- (101) Cs<sub>2</sub>TeI<sub>4</sub> surface [I4/mmm], slab thickness = 6.4 Å: WC E<sub>vac</sub> − E<sub>VBM</sub> 4.9 eV
- (100) Zn<sub>2</sub>CdTe<sub>3</sub> surface [Cmc2<sub>1</sub>], slab thickness = 6.6 Å: r2SCAN+rVV10 E<sub>vac</sub> − E<sub>VBM</sub> 5.8 eV
- (11-20) InBiSe<sub>2</sub> surface [R3m], slab thickness = 8.4 Å: DFT-PBEsol E<sub>vac</sub> − E<sub>VBM</sub> 4.5 eV
- (110) ordered Cs<sub>0.2</sub>Rb<sub>0.8</sub>Br surface [I4/mmm], slab thickness = 3.5 Å: mBEEF E<sub>vac</sub> − E<sub>VBM</sub> 6.1 eV
- (101) Ag<sub>2</sub>TeI<sub>4</sub> surface [I4/m], slab thickness = 11.0 Å: HSEsol E<sub>vac</sub> − E<sub>VBM</sub> 6.2 eV
- CuIrS2 [R-3m], (11-20) surface, 10.7 Å film: DFT-HSE06 E<sub>vac</sub> − E<sub>VBM</sub> 5.7 eV
- (100) Cs<sub>4</sub>RhO<sub>4</sub> surface [I4/m], slab thickness = 8.6 Å: DFT-PBEsol (remark: not the ground state) E<sub>vac</sub> − E<sub>VBM</sub> 1.8 eV
- La2OSe2 [Cmc21], (100) surface, 6.2 Å film: HISS+SOC E<sub>vac</sub> − E<sub>VBM</sub> 5.0 eV
- (110) rutile MgF<sub>2</sub> surface [P4<sub>2</sub>/mnm], slab thickness = 13.1 Å: r2SCAN+D4 E<sub>vac</sub> − E<sub>VBM</sub> 9.4 eV
- (010) Pb<sub>3</sub>TeO<sub>4</sub>I<sub>2</sub> surface [Amm2], slab thickness = 8.6 Å: DFT-PBEsol E<sub>vac</sub> − E<sub>VBM</sub> 6.0 eV
- (100) BaSiTe<sub>3</sub> surface [P-1], slab thickness = 5.6 Å: PBEsol+D3(BJ) E<sub>vac</sub> − E<sub>VBM</sub> 4.9 eV
- (001) perovskite BaHfS<sub>3</sub> surface, slab thickness = 13.8 Å: DFT-PBEsol E<sub>vac</sub> − E<sub>VBM</sub> 5.8 eV
- GeO, Al<sub>Ge</sub> in a sheet, 12.5% Al doping: DFT-PBEsol (remark: doubtful) E<sub>vac</sub> − E<sub>VBM</sub> 4.1 eV
- (110) AuAlS<sub>2</sub> surface [P2/c], slab thickness = 15.7 Å: DFT-PBEsol E<sub>vac</sub> − E<sub>VBM</sub> 6.1 eV
- (001) KNaZnO<sub>2</sub> surface [C2/c], slab thickness = 8.9 Å: DFT-PBEsol E<sub>vac</sub> − E<sub>VBM</sub> 3.7 eV
- (11-20) PbSn<sub>2</sub>Se<sub>2</sub>Te surface [P3m1], slab thickness = 8.6 Å: DFT-PBEsol E<sub>vac</sub> − E<sub>VBM</sub> 4.6 eV
- KPb<sub>2</sub>C<sub>2</sub>O<sub>6</sub>F [P6<sub>3</sub>/mmc], ultrathin sheet, layer number N = 1: r2SCAN+D3(BJ) E<sub>vac</sub> − E<sub>VBM</sub> 5.5 eV
- (010) ordered Mg<sub>0.2</sub>Hg<sub>0.8</sub>S<sub>0.2</sub>Te<sub>0.8</sub> surface [Imm2], slab thickness = 9.1 Å: DFT-PBEsol E<sub>vac</sub> − E<sub>VBM</sub> 5.0 eV
- Cs2ReFBr5 [I4mm], (100) surface, 3.7 Å film: DFT-r2SCAN (remark: not the ground state) E<sub>vac</sub> − E<sub>VBM</sub> 5.7 eV
- Sb2SSe2 [R3m], sheet, 1 layer: PBEsol+D3 (remark: doubtful) E<sub>vac</sub> − E<sub>VBM</sub> 6.0 eV
- (11-20) BeZn<sub>2</sub>Te<sub>3</sub> surface [P3m1], slab thickness = 6.3 Å: DFT-r2SCAN E<sub>vac</sub> − E<sub>VBM</sub> 5.6 eV
- (001) AuInTe<sub>2</sub> surface [I-42m], slab thickness = 6.9 Å: optPBE-vdW E<sub>vac</sub> − E<sub>VBM</sub> 5.8 eV
- (010) MgInBr<sub>3</sub> surface [Pnma], slab thickness = 3.9 Å: HSEsol E<sub>vac</sub> − E<sub>VBM</sub> 6.8 eV
- BaMgAsF, slab cut parallel to the (100) plane, thickness ≈ 11 Å, indices referred to the ordered cell, P substituted for the outermost As: HISS E<sub>vac</sub> − E<sub>VBM</sub> 4.2 eV